| crystal | symmetry | functional | L* (CIELAB colour) | CIE a* | CIELAB b* (+ yellow, − blue) | CIELAB chroma C* |
|---|---|---|---|---|---|---|
| rhombohedral Ca2 La1 Rh9 | R-3m, no. 166 | DFT-r2SCAN | 86 | -1 | 3 | 3 |
| trigonal In6 Sn2 Sr1 | P-3m1, no. 164 | DFT-r2SCAN | 93 | -1 | 1 | 1 |